Computed values

Formula & System & Functional & Remark & Electronic energy of the S = 1/2 state relative to the S = 3/2 state [eV] \\
\hline
gaseous PdOCl & name: chlorooxopalladium & PBE0-D3(BJ)//ωB97X-D3(BJ) & the doublet is spin-contaminated, so the true gap may differ much & 0.26 \\
gaseous CoBr⁻ & quartet, anion of: cobalt monobromide & ωB97M-V//ωB97X-D3(BJ) & the doublet is spin-contaminated, so the true gap may differ much; a ground state's spin is unsure & 0.36 \\
gaseous MoEtCl3⁻ & quartet, anion of: trichloro(ethyl)molybdenum & r²SCAN-D4//ωB97X-D3(BJ) & the doublet is spin-contaminated, so the true gap may differ much & 0.57 \\
gaseous Co(OAc)2 & name: bis(acetato)cobalt & PBE0-D3(BJ)//ωB97X-D3(BJ) & - & 0.55 \\
gaseous Ru(CO)⁺ & quartet, cation of: carbonylruthenium & r²SCAN-D4//ωB97X-D3(BJ) & the doublet is spin-contaminated, so the true gap may differ much & 0.47 \\
gaseous MoCl3(NH2)⁻ & quartet, anion of: amidotrichloromolybdenum & ωB97M-V//ωB97X-D3(BJ) & the doublet is spin-contaminated, so the true gap may differ much & 0.55 \\
gaseous W(OMe)2⁻ & quartet, anion of: dimethoxotungsten & r²SCAN-D4//ωB97X-D3(BJ) & the ion is at best metastable & 0.10 \\
gaseous RhI3⁻ & quartet, anion of: rhodium triiodide & PBE0-D3(BJ)//ωB97X-D3(BJ) & a ground state's spin is unsure & 0.13 \\
gaseous FeCl(CO)2 & name: dicarbonylchloroiron & ωB97M-V//ωB97X-D3(BJ) & a ground state's spin is unsure & 0.40 \\
gaseous NbOBr⁻ & quartet, anion of: bromooxoniobium & ωB97M-V//ωB97X-D3(BJ) & the doublet is spin-contaminated, so the true gap may differ much & 0.27 \\
gaseous IrMe⁺ & quartet, cation of: methyliridium & PBE0-D3(BJ)//ωB97X-D3(BJ) & the doublet is spin-contaminated, so the true gap may differ much & 0.46 \\
gaseous WOS⁻ & quartet, anion of: oxosulfidotungsten & ωB97M-V//ωB97X-D3(BJ) & the doublet is spin-contaminated, so the true gap may differ much & 0.15 \\
gaseous RhF6 & name: rhodium hexafluoride & B2GP-PLYP-D3(BJ)//ωB97X-D3(BJ) & the doublet is spin-contaminated, so the true gap may differ much & 0.39 \\
gaseous Nb(NtBu)F⁻ & quartet, anion of: (tert-butylimido)fluoroniobium & ωB97M-V//ωB97X-D3(BJ) & the doublet is spin-contaminated, so the true gap may differ much; a ground state's spin is unsure & 0.08 \\
gaseous RhF⁻ & quartet, anion of: rhodium monofluoride & PBE0-D3(BJ)//ωB97X-D3(BJ) & the doublet is spin-contaminated, so the true gap may differ much; a ground state's spin is unsure & 0.06 \\
gaseous RuFCl⁺ & quartet, cation of: chlorofluororuthenium & r²SCAN-D4//ωB97X-D3(BJ) & the doublet is spin-contaminated, so the true gap may differ much & 0.48 \\
gaseous NiO⁻ & quartet, anion of: nickel monoxide & B2GP-PLYP-D3(BJ)//ωB97X-D3(BJ) & the doublet is spin-contaminated, so the true gap may differ much; a ground state's spin is unsure & 0.35 \\
gaseous TaCl2Br⁻ & quartet, anion of: bromodichlorotantalum & PBE0-D3(BJ)//ωB97X-D3(BJ) & - & 0.35 \\
gaseous MoO(OEt) & name: ethoxooxomolybdenum & PBE0-D3(BJ)//ωB97X-D3(BJ) & the doublet is spin-contaminated, so the true gap may differ much & 0.59 \\
gaseous Ir(MeCp)⁻ & quartet, anion of: (methylcyclopentadienyl)iridium & ωB97M-V//ωB97X-D3(BJ) & - & 0.60 \\
gaseous Ti(OMe) & name: methoxotitanium & r²SCAN-D4//ωB97X-D3(BJ) & the doublet is spin-contaminated, so the true gap may differ much; a ground state's spin is unsure & 0.20 \\
gaseous Ir(O)H⁺ & quartet, cation of: hydridooxoiridium & ωB97M-V//ωB97X-D3(BJ) & the doublet is spin-contaminated, so the true gap may differ much & 0.34 \\
gaseous MoCp2(OH)2⁻ & quartet, rearranged, anion of: bis(cyclopentadienyl)dihydroxomolybdenum & ωB97M-V//ωB97X-D3(BJ) & a ground state's spin is unsure & 0.04 \\
gaseous RhH2F⁺ & quartet, rearranged, cation of: fluorodihydridorhodium & r²SCAN-D4//ωB97X-D3(BJ) & a ground state's spin is unsure & 0.11 \\
gaseous NbOCl⁻ & quartet, anion of: chlorooxoniobium & ωB97M-V//ωB97X-D3(BJ) & the doublet is spin-contaminated, so the true gap may differ much & 0.24 \\
gaseous WF(OH)⁻ & quartet, anion of: fluoro(hydroxo)tungsten & ωB97M-V//ωB97X-D3(BJ) & the doublet is spin-contaminated, so the true gap may differ much & 0.38 \\
gaseous W(OH)3 & name: trihydroxotungsten & r²SCAN-D4//ωB97X-D3(BJ) & a ground state's spin is unsure & 0.12 \\
gaseous Ir(C5Me5)⁻ & quartet, anion of: (pentamethylcyclopentadienyl)iridium & PBE0-D3(BJ)//ωB97X-D3(BJ) & - & 0.54 \\
gaseous Ge2⁺ & quartet, cation of: digermanium & r²SCAN-D4//ωB97X-D3(BJ) & the doublet is spin-contaminated, so the true gap may differ much & 0.22 \\
gaseous IrI3⁺ & quartet, cation of: iridium triiodide & PBE0-D3(BJ)//ωB97X-D3(BJ) & a ground state's spin is unsure & 0.22 \\
gaseous TaFCl & name: chlorofluorotantalum & r²SCAN-D4//ωB97X-D3(BJ) & the doublet is spin-contaminated, so the true gap may differ much; a ground state's spin is unsure & 0.16 \\
gaseous IrCl(OH) & name: chloro(hydroxo)iridium & ωB97M-V//ωB97X-D3(BJ) & the doublet is spin-contaminated, so the true gap may differ much & 0.34 \\